Computed values

Hg2Mg2Sr [I4/mmm], biaxially strained by +1.6% in the (100) plane; r²SCAN (remark: doubtful: the k-mesh, or the interpolation on it, may be too coarse); strain normal to the (100) plane -2.943 %